With r2SCAN meta-GGA, we obtain for 4H-SiC (P63mc) with In on 6.25% of the C sites (3.0×10²¹ cm⁻³) (periodic array of neutral dopants, site beside 4 Si (hexagonal), at the undoped r2SCAN lattice, site symmetry 3m) (remark: not checked against measurements; another form is close in energy, and other methods may prefer it) a lattice strain along c if the cell were freed of 3.541 %, a lattice strain perpendicular to c if the cell were freed of 1.492 %, a linear lattice strain per dopant density of 7.19 Å³ and a calculated change in the band gap from the dopants' lattice strain alone of -0.100 eV.
With r2SCAN meta-GGA, we obtain for 4H-SiC (space group P6₃mc) with 1.56% of the Si atoms replaced by Sn (7.6×10²⁰ cm⁻³) (periodic array of neutral dopants, site beside 4 C (hexagonal), at the undoped r2SCAN lattice, site symmetry 3m) (remark: not checked against measurements; another form is close in energy, and other methods may prefer it) a lattice strain along c if the cell were freed of 0.244 %, a lattice strain perpendicular to c if the cell were freed of 0.248 %, a linear lattice strain per dopant density of 3.26 Å³ and a calculated change in the band gap from the dopants' lattice strain alone of 0.001 eV.
With r2SCAN meta-GGA, we obtain for Br-doped SnO₂ (P42/mnm, 2.08% of O sites substituted, 1.1×10²¹ cm⁻³) (periodic array of neutral dopants, at the undoped r2SCAN lattice, site symmetry m) (remark: not checked against measurements; another form is close in energy, and other methods may prefer it) a lattice strain along c if the cell were freed of 0.667 %, a lattice strain perpendicular to c if the cell were freed of 0.985 %, a linear lattice strain per dopant density of 7.64 Å³ and a calculated change in the band gap from the dopants' lattice strain alone of -0.297 eV.
With r2SCAN meta-GGA, we obtain for ZnO (hexagonal, P63mc) with 6.25% Sb occupancy on the Zn site (2.6×10²¹ cm⁻³) (periodic array of neutral dopants, at the undoped r2SCAN lattice, site symmetry 1) (remark: not checked against measurements; another form is close in energy, and other methods may prefer it) a lattice strain along c if the cell were freed of 0.652 %, a lattice strain perpendicular to c if the cell were freed of 0.956 %, a linear lattice strain per dopant density of 3.23 Å³ and a calculated change in the band gap from the dopants' lattice strain alone of -0.034 eV.
Calculations on 4H-SiC (space group P6₃mc) with 1.56% of the C atoms replaced by Sn (7.6×10²⁰ cm⁻³) (periodic array of neutral dopants, site beside 4 Si (hexagonal), at the undoped r2SCAN lattice, site symmetry 3m) with r2SCAN meta-GGA (remark: not checked against measurements; another form is close in energy, and other methods may prefer it) yield a lattice strain along c if the cell were freed of 0.622 %, a lattice strain perpendicular to c if the cell were freed of 0.598 %, a linear lattice strain per dopant density of 8.01 Å³ and a calculated change in the band gap from the dopants' lattice strain alone of 0.000 eV.